Q: What does r²SCAN+rVV10 give for the reaction [C6H6N]* + SiH3(NSi2H6) → NSi2H6* + [C6H6N]SiH3 at a full inhibitor layer of aniline (bound by aniline → C6H6N* + ½ H2; 4.5 per nm²) on clean (100) surface of TiN (1.78 nm² supercell) (remark: other bonds change too)?
A: The q_Bader of the reacting Ti atom at the transition state is 1.93 e and the q_Bader of the reacting Si atom at the transition state is 2.92 e.